Ir self-diffusion along the coherent interface of Ir(111) with Ru(0001) (heterointerface cell of 1:1 surface cells at 0°, Ru lattice strained to fit by 0.5% and 0.5%) was studied in DFT-r2SCAN (remark: this method missed its lab check; an idealized interface; metastable, as the host can rebuild around the defect), where its E^f_SIA (Ir) equals 8.67 eV.